With DFT-PBEsol, we obtain for an As_S center (6-fold site) in SrCuInS3 (space group Cmcm, no. 63) (1 of 18 replaced) (remark: doubtful) a total magnetic moment per cell of 0.151 μ_B and a maximum atom-resolved spin moment of 0.021 μ_B.

Calculations on a neutral H_i center in Ca5CoO6 (space group C2/m, no. 12) (36-atom host supercell) with DFT-PBEsol yield a total magnetic moment per cell of 8 μ_B and a maximum atom-resolved spin moment of 2.440 μ_B.

Calculations on a neutral Vac_Au center in NaAuO2 (space group Cmcm, no. 63) (48-atom host supercell) with EV93 yield a total magnetic moment per cell of 2.991 μ_B and a maximum atom-resolved spin moment of 0.341 μ_B.

Calculations on a Cd_Y center in SrYF5 (space group C2/c, no. 15) (1 of 4 replaced) with DFT-r2SCAN yield a total magnetic moment per cell of 1 μ_B and a maximum atom-resolved spin moment of 0.455 μ_B.